Si, aluminum–chromium complex (Al_Si–Cr_i), charge 0, spin 5/2, about C3v symmetry, nucleus: Si with 3 Si at 2.34 to 2.39 Å, 1 Al at 2.48 Å and 1 Cr at 2.73 Å, 2.73 Å from the atom with the most spin, mean of 3 alike by DD-PBE0 on HSE06 geometries (remark: the isotropic part lacks core polarization) => isotropic ²⁹Si hyperfine coupling a 1.36 MHz, axial ²⁹Si hyperfine coupling b (A∥ = a + 2b) -1.74 MHz